Calculated properties

Calculations on La4AuAg2Ga(10-10) surface (space group #166) (7.6 Å film) with PBEsol yield a surface energy γ of 1.00 J/m^2.

Calculations on SrLaPt2P2(11-20) surface (space group #164) (6.2 Å film) with PBEsol yield a surface energy γ of 1.30 J/m^2.

Calculations on K2MnCl4Br2(101) surface (space group #139) (5.7 Å film) with HSE06 yield a surface energy γ of 0.06 J/m^2.

With PBEsol, we obtain for the (110) surface of IrNiCu4 (space group P4/mmm) (9.2 Å film) a surface energy γ of 2.27 J/m^2.

With r2SCAN+SOC, we obtain for HfTa2Ge2(100) surface (space group #127) (6.9 Å film) (remark: doubtful: it includes the strain energy of another functional's geometry) a surface energy γ of 2.38 J/m^2.

Calculations on Ni6In2SnSb(11-20) surface (space group #187) (6.2 Å film) with r2SCAN yield a surface energy γ of 1.21 J/m^2.

With HSE06, we obtain for HgZn4Se2Te3(11-20) surface (space group #160) (4.2 Å film) a surface energy γ of 0.15 J/m^2.

Calculations on La5CoAu2(010) surface (space group #55) (12.4 Å film) with r2SCAN yield a surface energy γ of 0.81 J/m^2.

With PBEsol, we obtain for Mg2Ni3As(10-10) surface (space group #194) (4.3 Å film) a surface energy γ of 1.72 J/m^2.

With HSE06, we obtain for BaAu2SnSb(100) surface (space group #119) (9.4 Å film) (remark: doubtful: it includes the strain energy of another functional's geometry) a surface energy γ of 0.59 J/m^2.

Calculations on Co4Ni3(100) surface (space group #71) (3.6 Å film) with PBEsol yield a surface energy γ of 2.83 J/m^2.

Calculations on SrAgP(11-20) surface (space group #194) (6.5 Å film) with LDA (remark: doubtful: it includes the strain energy of another functional's geometry) yield a surface energy γ of 1.23 J/m^2.

Calculations on VMo4Ir5(101) surface (space group #123) (10.8 Å film) with HSE06 (remark: doubtful: it includes the strain energy of another functional's geometry) yield a surface energy γ of 3.34 J/m^2.

With HSE06, we obtain for CuP4(010) surface (space group #14) (7.3 Å film) (remark: doubtful: it includes the strain energy of another functional's geometry) a surface energy γ of 0.61 J/m^2.

With PBEsol, we obtain for CaVGe3(10-10) surface (space group #194) (15.9 Å film) a surface energy γ of 1.03 J/m^2.

Calculations on Y2ScZn(110) surface (space group #99) (12.1 Å film) with PBEsol yield a surface energy γ of 1.13 J/m^2.